At the LDA level, IrCu₅ (space group #155) (-1.5% equibiaxial strain in (101̄0)) shows a DOS near E_F (about ±0.2 eV) of 0.451 states/eV per atom. At the PBEsol level, TiV₂CrN₄ (space group #74) (Imma-ordered, unlike-pair fraction 46%) shows a volumetric mass density of 6.169 g/cm³, an average nearest-neighbor distance ⟨d_NN⟩ of 2.048 angstrom, a unit cell dimension a of 5.795 angstrom, a cell parameter along the b axis of 5.823 angstrom and a cell length c of 8.225 angstrom. According to HSE06, Cd₃LaZr₂ (space group #123) (keeping the Mg₃LaZr₂ lattice) has a calculated energy band gap of 0.0 eV. According to WC, CoPS (space group Pca21) has a volume of 13 Å³/atom. At the MS1 level, K₂NaLaF₆ (space group #127) (remark: doubtful) shows a harmonic mean of the directional hole effective masses of 4.807 m₀. At the r2SCAN level, MoWCr10 (space group P-1) shows a DOS near E_F (about ±0.4 eV) of 0.680 states/eV per atom. At the GLLB-SC level, Cs₂InBiI₆ (space group #225) (+3% equibiaxial strain in (111)) shows a calculated E_g (direct) of 1.381 eV. According to r²SCAN+rVV10, cubic calcium titanate (space group #221) has a formation energy per atom of -3.5 eV/atom. In the lab, CaTiO3 (β) shows a formation enthalpy of -1660.6 kJ/mol, or -3.4423 eV/atom (298 K). At the SevenNet-0 (machine-learned potential) level, UIrGa₅ (space group #123) (remark: without LO-TO splitting) shows a highest phonon wavenumber at q = 0 (without LO–TO splitting) of 216 cm^-1. At the r2SCAN level, AgZn₅ (space group #65) shows a unit cell dimension a of 3.872 angstrom, a cell parameter along the b axis of 11.84 angstrom, a cell length c of 3.843 angstrom, a volumetric mass density of 8.198 g/cm³ and an average nearest-neighbor distance ⟨d_NN⟩ of 2.701 angstrom. According to DD-RSH-CAM, octahydridosilsesquioxane (Si₂O₃H₂) (space group #148) has a calculated E_g (direct) of 11.29 eV and an optical transition energy (median) of 17.02 eV. According to r2SCAN, BaSrCdP₂ (space group #36) has a volume of 29 Å³/atom.